Calculated properties

[DFT (r2SCAN)] LaLuRh5B4 (Fmm2): mean distance from Lu to its 21 nearest neighbours = 3.199 Å